At the GGA-PBEsol level, molybdenum replacing tungsten (site 2 of 2) in Ta2W3C5 (space group Cm) (1 in 9) shows a substitution energy E_sub of 0.02 eV.
According to r2SCAN+rVV10, Zr2VTe6 (space group C2/m) has a D(E) averaged from about 0.2 eV below to about 0.2 eV above EF of 0.411 states/eV per atom, a DOS spin polarization near EF of 51.30 % and a largest single-site spin moment (m_max) of 1.933 μB.
According to PET-MAD-S 1.6 (machine-learned potential), a neutral Sn vacancy in HfSnTe4 (space group Cmc21) (36-atom cell, from the pure elements) (remark: doubtful: it includes the strain energy of another functional's geometry) has an E_f of 1.53 eV.
At the r2SCAN meta-GGA level, the (010) facet of Ca2VO4 (space group Pbam) (4.6 Å film) shows a net magnetic moment μ of 0.14 μB per atom.